Computed values

| Compound | Space group | Method | Lowest zone-center optical phonon frequency (negative if imaginary) [cm-1] |
|---|---|---|---|
| AuRhSe2 (gold rhodium selenide) | P6_3/mmc | N12 | 22.19 |
| Ga8P3Sb5 | P3m1 | PET-OMAD-S (machine-learned potential) | 24.09 |